With RPBE//rev-vdW-DF2, we obtain for the reaction WO2Cl2(g) + 1/2 CH3OH(g) → W(s) + 1/2 CO(g) + O2(g) + 2 HCl(g) (remark: this method missed its lab check, putting depositions too far uphill) an electronic reaction energy of 6.43 eV, a reaction free energy with each gas at 1 bar (200 °C) of 4.97 eV, a reaction free energy with each gas at 1 bar (300 °C) of 4.71 eV and a reaction free energy with each gas at 1 bar (400 °C) of 4.45 eV.
Calculations on the reaction Ni(Me-amd)2(g) + 7 CH3CH2OH(g) → Ni(s) + 7 CH2CHOH(g) + 2 N2(g) + 8 CH4(g) (Me-amd: N,N'-dimethylacetamidinate) with rev-vdW-DF2 (remark: this method missed its lab check, putting depositions too far uphill) yield an electronic reaction energy of 1.92 eV, a reaction free energy with each gas at 1 bar (200 °C) of -5.05 eV, a reaction free energy with each gas at 1 bar (300 °C) of -6.30 eV and a reaction free energy with each gas at 1 bar (400 °C) of -7.54 eV.
With RPBE//rev-vdW-DF2, we obtain for the reaction ZrCpCl3(g) + 7 Al(C2H5)3(g) → ZrAl3(s) + Al(C2H5)2Cp(g) + 3 AlCl(g) + 19 C2H4(g) + 19/2 H2(g) (remark: this method missed its lab check, putting depositions too far uphill) an electronic reaction energy of 18.98 eV, a reaction free energy with each gas at 1 bar (200 °C) of 1.07 eV, a reaction free energy with each gas at 1 bar (300 °C) of -2.09 eV and a reaction free energy with each gas at 1 bar (400 °C) of -5.21 eV.
With optB88-vdW//rev-vdW-DF2, we obtain for the reaction Ir(C2H4)2(acac)(g) → Ir(s) + C2H4(g) + 5/2 C2H2(g) + 2 CO(g) + 3 H2(g) (acac: acetylacetonate) (remark: this method missed its lab check, putting depositions too far uphill) an electronic reaction energy of 8.41 eV, a reaction free energy with each gas at 1 bar (200 °C) of 2.11 eV, a reaction free energy with each gas at 1 bar (300 °C) of 1.01 eV and a reaction free energy with each gas at 1 bar (400 °C) of -0.09 eV.
With optB88-vdW//rev-vdW-DF2, we obtain for the reaction 5/2 ZrBr4(g) + Si2Cl6(g) + 5 H2(g) → ZrSi2(s) + 3/2 ZrCl4(g) + 10 HBr(g) (remark: this method missed its lab check, putting depositions too far uphill) an electronic reaction energy of 8.67 eV, a reaction free energy with each gas at 1 bar (200 °C) of 6.40 eV, a reaction free energy with each gas at 1 bar (300 °C) of 5.96 eV and a reaction free energy with each gas at 1 bar (400 °C) of 5.54 eV.
With optB88-vdW//rev-vdW-DF2, we obtain for the reaction Ti(N(CH3)2)4(g) + 2 SiHCl3(g) → TiSi2(s) + 4 HCN(g) + 4 CH4(g) + 6 HCl(g) (remark: this method missed its lab check, putting depositions too far uphill) an electronic reaction energy of 10.23 eV, a reaction free energy with each gas at 1 bar (200 °C) of 1.89 eV, a reaction free energy with each gas at 1 bar (300 °C) of 0.37 eV and a reaction free energy with each gas at 1 bar (400 °C) of -1.15 eV.
With RPBE//rev-vdW-DF2, we obtain for the reaction Ru(acac)2(CO)2(g) + 11 CH3CH2OH(g) → Ru(s) + 11 CH3CHO(g) + 6 C2H4(g) + 6 H2O(g) (acac: acetylacetonate) (remark: this method missed its lab check, putting depositions too far uphill) an electronic reaction energy of 6.60 eV, a reaction free energy with each gas at 1 bar (200 °C) of -3.35 eV, a reaction free energy with each gas at 1 bar (300 °C) of -5.12 eV and a reaction free energy with each gas at 1 bar (400 °C) of -6.87 eV.
Calculations on the reaction Rh(cod)Cp(g) + 5/4 CH3OH(g) → Rh(s) + 13/8 cod(g) + 5/4 HCHO(g) (cod: 1,5-cyclooctadiene) with optB88-vdW//rev-vdW-DF2 (remark: this method missed its lab check, putting depositions too far uphill) yield an electronic reaction energy of 0.67 eV, a reaction free energy with each gas at 1 bar (200 °C) of 0.07 eV, a reaction free energy with each gas at 1 bar (300 °C) of -0.04 eV and a reaction free energy with each gas at 1 bar (400 °C) of -0.15 eV.